Calculated properties

| Compound | Space group | Functional | Electron effective mass [electron masses] |
|---|---|---|---|
| CaAgRhH6 | F-43m | LMBJ | 0.68 |
| NbScO₄ | F4̄3m | r²SCAN+D3(BJ)-ATM | 1.03 |